Computed values

At the rev-vdW-DF2//r²SCAN+rVV10 level, the removal of one surface atom as AlF3(g) on rearranged F-bearing amorphous Al2O3 surface in which 3.6 O atoms per nm² have each been replaced by 2 F (surface area of 1.11 nm² per cell) (remark: not checked against measurements; a rebuilt layer, which a real surface needn't reach; an upper bound; one patch of a glass that a learned potential made) shows an energy cost of removal at the easiest site found, with any ligands abstracted from the surface of 4.79 eV. According to optB88-vdW//rev-vdW-DF2, the reaction AlH(N(CH3)3)* → AlH* + N(CH3)3* on Al-terminated D023-ZrAl3(110) (remark: this method puts whole depositions too far uphill) has a reaction energy at infinite separation of the adsorbed species of -0.08 eV. According to LDA on PBEsol geometries, randomly placed Sn atoms on Mo sites in Mo in Im-3m (12.0 per 100 lattice sites) has a N(E_F) of 0.60 states/(eV atom). At the r²SCAN+rVV10 on rev-vdW-DF2 geometries level, an ordered monolayer of the sulfonic acid C18H38O3S (R-SO3H → RSO3* + H*, R = octadecyl, H* on a surface anion) on clean rutile GeO2(110) slab (remark: not checked against measurements; sensitive to the slab's thickness; a small difference, which magnifies errors; at one density or more, not every molecule is bonded to the surface; at one density or more, protons moved, so the layer isn't quite the equation's product) shows an energy change per molecule added on taking the packing density from 3.74 to 4.20 per nm² (negative if energy is released) of -2.1 eV. According to HSE06, interstitial H near the interface of HfO2 on Si(001) (0.5 Å into the Si from interface 2, the lower (001) face of Si against HfO2, bonded to 1 O at charge +1, bonded to 2 Hf at charge -1) (remark: one site in one model; its depth differs with its charge) has a net spin polarization N↑ − N↓ in charge state -1 of 0.00 μB, a nearest-neighbor distance of the H atom, to Hf, charge state -1 of 1.924 Å and an IAO partial charge on H (charge state -1) of -0.24 e. According to optB86b-vdW on r²SCAN geometries, Si on N's site in TiTaN2 in I41/amd (an ordered alloy) (remark: not checked against measurements) has a defect formation energy of dissolved Si, chemical potentials set by bulk Si and N2 of 6.22 eV. At the RPBE//rev-vdW-DF2 level, the loss of one H atom from adsorbed Rh(CH2CHCH2)(CO)2 to the Rh(111) surface, leaving Rh(CH2CHCH)(CO)2* and H*, at a hydrogen precoverage of 9.9 atoms per nm² (in-plane cell area 1.01 nm²) (remark: the barrier may be too high, as the path starts above the reactants' lowest state) shows an E_TS − E_IS, with the adsorbed reactant as initial state of 1.65 eV, an apparent activation energy relative to the gas-phase reactant of 0.34 eV and a ΔE_TS relative to the clean surface (gas-phase reference for both) of 0.76 eV. According to r²SCAN ΔSCF, an In atom (with a share of the trapped electrons; neighbours O at 2.20, 2.28 and 2.45 Å; H at 2.43 Å; nearest metal Zn at 3.08 Å; 1.79 Å from the defect) at an O vacancy holding one H (charge -1; as H on metal; the missing O was bonded to 2 In, 1 Ga and 1 Zn; nearest metals In at 1.8 Å, In at 2.2 Å, Ga at 2.4 Å, Zn at 2.8 Å and Zn at 3.4 Å) in a-InGaZnO (In:Ga:Zn = 2:1:3) (remark: not checked against measurements; a learned potential made the glass; it may ionize in a larger cell; metals trap two of the electrons, and in HSE06 such forms are almost never as stable as charge +1; includes a lasting rearrangement of the glass; without the cell's charged background, about 0.2 eV higher per unit of positive charge) has an In 3d core-level shift (CLS) from the mean In binding energy in the pristine film of -0.47 eV. According to PBE0-D3(BJ)//ωB97X-D3(BJ), the gas-phase ligand exchange Ni(CH2CHCH2)Cp + Al(N(CH3)2)3 → Ni(N(CH3)2)Cp + Al(CH2CHCH2)(N(CH3)2)2 (remark: not checked against measurements) has a ΔH of reaction at 298 K of 106.8 kJ mol⁻¹. At the PBEsol ΔSCF on r²SCAN+rVV10 geometries level, an S atom (bonded to O and 2 Cl) of intact adsorbed SOCl2 on 0.25 ML O(hcp)/Ru(0001)-(2×2) (0.99 nm⁻² coverage) (remark: at best metastable, as a reacted form is lower) shows a BE(S 2p3/2) relative to the Fermi edge with single-line experimental calibration of 165.58 eV. According to optB86b-vdW on r²SCAN geometries, an osmium-for-silicon substitution (Os_Si) in tantalum disilicide (TaSi2) in P6_222 (remark: not checked against measurements) has an Os impurity formation energy, referenced to bulk Os and bulk Si of 1.89 eV. At the LDA on r²SCAN+rVV10 geometries level, substitutional Fe on the Ti site at the 180° domain wall lying in the (110) plane of tetragonal PbTiO3 (strained to match SrTiO3 in a and b, defect carrying charge -1 at (0.5, 0.5, 0.5) in units of the non-polar parent's lattice vectors, sheet density of one defect per 91 Å² of wall) (remark: not checked against measurements; uncorrected for its images' field, which can attract the wall; may not be converged with the cell's length) shows a barrier to the wall stepping through the defect in the more favorable direction of 0.186 eV, an energy barrier for the domain wall to step through the defect in the harder direction of 0.188 eV, a largest overall uphill energy for the domain wall to get past the defect, easier of the two directions of 0.393 eV and an overall activation energy for the domain wall to cross the defect, harder direction of 0.394 eV. At the r2SCAN level, a Zn atom (bonded to 4 O; 3.23 Å from the defect) at an O vacancy (charge +2; the missing O was bonded to 1 In and 2 Zn; nearest metals Zn at 2.0 Å, Zn at 2.1 Å, In at 2.3 Å, Zn at 3.2 Å and In at 3.6 Å) in amorphous In-Zn oxide (In:Zn = 5:1) (remark: not checked against measurements; a learned potential made the glass; without the cell's charged background, about 0.2 eV higher per unit of positive charge; with the core hole its sign may differ) shows an initial-state Zn 1s core-level shift (CLS) from the mean Zn binding energy in the defect-free film of -0.06 eV and an initial-state Zn 1s core-level binding energy shift relative to the same atom in the defect-free structure of 0.03 eV. At the r²SCAN+rVV10 level, H-saturated Ge(111) (one H bonded to each top Ge atom) after 9.6 H per nm² has been adsorbed (surface area of 1.25 nm² per cell) (remark: a rebuilt layer, which a real surface needn't reach) shows a mean Bader charge per added hydrogen atom bonded to 1 Ge of -0.31 e and a d(H-Ge), mean for added H bonded to 1 Ge of 1.530 Å. At the PBE0-D3(BJ)/SMD//B3LYP-D4 with no outer waters level, the aqueous conversion of [Cu(HO2)(H2O2)(O2)(H2O)] (square planar, triplet, ligand bound by 2 O and 1 OH, protonated at O ×2 and coordinated O) to [Cu(HO2)(H2O2)(O2)(H2O)] (square pyramidal, singlet, ligand bound by 3 O and 1 OH, protonated at O ×2 and coordinated O) (ligand, in any protonation state: peroxide) (remark: not checked against measurements; a ligand is largely a radical, so the oxidation state is only formal) shows a ΔG° at 25 °C of 44.6 kJ mol⁻¹. According to r²SCAN+rVV10//rev-vdW-DF2, the reaction Ru(acac)2(CO)2* → Ru(acac)2(CO)* + CO* on Al-terminated RuAl(100) precovered with 2.5 CH3 per nm² (1.61 nm² cell, acac: acetylacetonate) (remark: the same calculation in rev-vdW-DF2 missed its lab check on clean surfaces' barriers; the clean surface was searched harder than the layer; it binds differently on the clean surface) has a ΔE_TS relative to the clean surface (gas-phase reference for both) of -1.41 eV. According to RPBE//r²SCAN+rVV10, the reaction Co(C5H5)(CO)* → Co(C5H5)* + CO* (further dissociation; following CoCp(CO)2 → Co(C5H5)(CO)* + CO*; the grafted Co is bonded to three Pt of the surface) on unpassivated Pt(111) surface (A = 1.07 nm² per surface cell) (remark: not checked against measurements; its electronic state is in doubt) has an activation energy relative to the initial point of the path of 0.32 eV and a reverse barrier height E_b,rev of 0.62 eV. At the HSE06-D3(BJ)//r²SCAN+rVV10 level, the reaction Ca* + F* + Ga(NMe2)3(g) → Ca(NMe2)* + GaF(NMe2)2(g) at a top Ca atom (originally bonded to 7 F) on CaF2(111) slab (surface area of 1.52 nm² per cell) (remark: not checked against measurements) shows a reaction energy of the ligand's uptake of 1.39 eV. At the HSE06 on r²SCAN+rVV10 geometries level, orthorhombic antipolar HfO2 (space group No. 61, Pbca) containing lanthanum on 6.25% of its cation sites and charge-balancing oxygen vacancies on 1.56% of its O sites (on a (111) polar-phase template at 0% epitaxial strain, in its own energetically favored orientation, one Hf30La2O63 quasirandom configuration) (remark: not checked against measurements) shows a highest occupied level relative to that of the polar Pca2_1 film, aligned at the anions of -0.04 eV and an E_CBM − E_CBM(polar Pca21 film), aligned at the anions of 0.10 eV. At the harmonic transition-state theory on r²SCAN+rVV10//rev-vdW-DF2 level, Ni(CH3N(CH3)CH2CHN(CH3)CH3)Cl2* → NiCl2* + CH3N(CH3)CH2CHN(CH3)CH3* on Ni(111) (remark: the same calculation in rev-vdW-DF2 missed its lab check on barriers; the barrier may be far too high, as the path may not begin at the reactant's lowest pose) shows a log10 k_fwd (s⁻¹) at 200 °C of 2.5, a log10 k_fwd (s⁻¹) at 300 °C of 4.3, a log10 k_fwd (s⁻¹) at 400 °C of 5.6 and a log10(k_rev/s⁻¹) at 300 °C, per site at unit coverages of 5.6. At the r2SCAN level, substitutional Cl on the O site in amorphous In-Zn-O (In:Zn = 1:1) (remark: a learned potential made the glass; not checked against measurements; some sites trap no further electrons; some of its traps are shallow in r2SCAN, and may ionise in a larger cell) shows a site-to-site variation (standard deviation) of the +1/-1 defect level of 0.23 eV. At the PBEsol on HSE06 geometries level, the tin-oxygen pair (Sn_In–O_i) in bixbyite indium oxide (charge 0, spin 1/2, on the In site with 6 O at a mean 2.19 Å, about C1 symmetry, nucleus: In with 6 O at 2.12 to 2.28 Å, 2.53 Å from the atom with the most spin) (remark: this charge is never the stable one; the isotropic part lacks core polarization) shows an A_iso(¹¹⁵In) of -63.3 MHz and an anisotropic ¹¹⁵In hyperfine interaction constant b (A∥ = a + 2b) of 3.66 MHz. According to RPBE on rescaled r²SCAN geometries, an additional S atom in a-MoN (averaged over supercells, no ZPE correction) (remark: not checked against measurements; a most stable site has a host atom moved to another place, and a lower one may have been missed; a cell of the glass isn't fully settled; a learned potential made the glass) has a solution energy per atom at the energetically most favourable site, relative to spin-triplet S2(g) of -0.69 eV. According to rev-vdW-DF2, an ordered monolayer of the carboxylic acid C9H18O2 (R-COOH → RCOO* + ½ H2, R = octyl) on bare Re(0001) (5.08 molecules per nm², 1 per cell) (remark: this kind of calculation missed its lab check) has a ML thickness (top atom of uncoated substrate to top atom of film, leaving out H) of 12.0 Å. According to PBEsol ΔSCF on HSE06 geometries, an N atom (bonded to 4 Si at 1.73 to 1.97 Å; 3.0 Å from the defect's centre; 4.1 Å into the amorphous Si3N4 from the interface at the N face (000-1) of Al0.25Ga0.75N) at interstitial H (charge -1; 5.4 Å into the amorphous Si3N4 from the interface at the N face (000-1) of Al0.25Ga0.75N) in a stack of Al0.25Ga0.75N/Si3N4 heterostructure formed on the polar surfaces of Al0.25Ga0.75N (remark: atoms' shifts narrowly missed their lab check; one small model of the interface; includes a wider rearrangement of the stack) has a defect-induced shift in the N 1s binding energy of the same atom of 1.12 eV, a N 1s initial-state shift referenced to the same atom without the defect of 1.33 eV and a final-state component of the N 1s CLS vs. the same atom in the defect-free cell of -0.21 eV. According to optB88-vdW//rev-vdW-DF2, an adsorbed H atom on Al/Sc-terminated Al3Sc(111) in the presence of preadsorbed Sc (10.3 atoms nm⁻²) (in-plane cell area 1.16 nm²) (remark: the same calculation in rev-vdW-DF2 missed its lab check on clean surfaces; the program warned about an electronic state) has a formation energy relative to H2(g) of -1.09 eV and an adsorption energy difference from the bare surface (positive if weaker) of -0.65 eV. According to B3LYP-D4/C-PCM, the first transition state for acid hydrolysis with H3O⁺ of the InAs cluster model In(OH)2(H2O)-AsH2 at its In-As bond, in water (6 further explicit waters, etchant at 1 mol/L, hydrolysis; at this point: 3 H transfers) has a distance between the central In and the leaving As of 2.591 Å and a magnitude of the unstable-mode frequency of 1089 cm^-1. According to vdW-DF2, C2H4/θ-TaN(0001), bare Ta termination (undissociated, 1.12 molecules/nm²) (remark: the surface is metastable, as it has a lower form) has a shortest bond from adsorbate C to surface Ta of 2.34 Å. According to r2SCAN, Mg/W co-substituted Pca2₁ ZrO2 (Mg on 6.25% of cation sites, W on 6.25% of cation sites) (no applied stress, Zr28Mg2W2O64 quasirandom supercell (one configuration), homogeneous reversal via polar-spacer layer interchange) (remark: not checked against measurements) has an energy of the polarization-reversed state with respect to the starting state, for a fixed dopant arrangement of 4.7 meV per formula unit and a spontaneous polarization P_s (half the switched charge along c) of 49.2 μC/cm2. According to HSE06, As on Ga's site next to interstitial H in zinc-blende GaAs in F-43m (net spin 1 μB at charge 0 and 0 μB at charge -1) (remark: one charge is never the lowest (negative U); such values missed their lab check) has an emission bandwidth at 0 K for electron capture by a center of charge 0 of 0.12 eV and a full width at half maximum of the emission band at 0 K for hole capture at charge -1 of 0.11 eV. According to rev-vdW-DF2, a 6-layer stack of BN in Ab Bc Ab Ca Ab Bc stacking (sites lettered from the bottom, anions in capitals) (remark: not checked against measurements) has a lattice constant (fixed at the monolayer value) of 2.509 Å, a potential step (top vacuum minus bottom vacuum) of 133.1 mV and an out-of-plane polarization P_2D (positive upward) of 1.178 pC/m. According to DD-r²SCAN + one-dimensional multiphonon theory with HSE06 coupling, the germanium-magnesium pair (Ge_Si–Mg_Si) in 4H-silicon carbide (at the h site of Si and the k site of Si, spin moment 2 μB in charge state 0 and 1 μB in charge state -1) (remark: the pair isn't bound at some charges; the carrier changes its orbital on the way; from an extrapolated curve; such values missed their lab check badly, and real capture can be far faster) has a direct non-radiative multiphonon capture cross-section for holes at 300 K, defect initially in charge state -1 of 6.7e-15 cm².